Calculated properties

Formula, Case, Functional, Remark, Strontium-87 Fermi-contact hyperfine coupling [MHz], Axial hyperfine constant b(⁸⁷Sr) (with A∥ = a + 2b) [MHz]
antiferrodistortive SrTiO₃, "point defect V(Ti), charge -1, spin 1/2, about C1 symmetry, nucleus: Sr with 12 O at 2.50 to 2.94 Å, 2.5 Å from the atom with the most spin", PBEsol on HSE06 geometries, this charge is never the stable one; the state is in doubt; some of the distortion may be the host's own; the isotropic part lacks core polarization, 0.17, -0.44